* interstitial F at the coincidence interface of Al3Sc(111) with two sheets of graphene, area per solute 0.87 nm², commensurate at 3:16 surface cells, twist angle of 30°, in-plane strains of 1.8% and 1.8% in the graphene: r²SCAN+rVV10 (remark: not checked against measurements; an idealized interface, with no sites tried inside the graphene) free-surface segregation energy from an interstitial site in bulk Al3Sc (negative if bound) (solute on the Al3Sc fracture surface) -2.52 eV
* solid In(C7H13N2)(Me)2 (C7H13N2 has SMILES CN=C(C)C=C(C)[N-]C), molecular crystal, space group P21212, hypothetical packing copied from the Al analogue: rev-vdW-DF2 (remark: this method missed its lab check on differences between like compounds; probably too high, as the crystal has no thermal expansion or disorder; the real compound may be bridged, and far less volatile; a very soft mode may overstate the entropy and pressure) sublimation entropy at 298 K and 1 bar 219 J/(mol K)
* reaction 11/2 AlH3(N(CH3)3)(g) + TaCl5(g) → Al3Ta(s) + 5/2 AlHCl2(g) + 11/2 N(CH3)3(g) + 7 H2(g): RPBE//rev-vdW-DF2 (remark: this method missed its lab check, putting depositions too far uphill) electronic reaction energy -2.69 eV, reaction free energy with each gas at 1 bar (200 °C) -8.15 eV, reaction free energy with each gas at 1 bar (300 °C) -9.19 eV, reaction free energy with each gas at 1 bar (400 °C) -10.25 eV
* Ge [Fd-3m], Ga on Ge's site at the extrinsic stacking fault on (111), charge 0, with its carrier, as in a heavily doped crystal: r²SCAN (VASP) relaxation volume (far from the fault) -0.1 Å³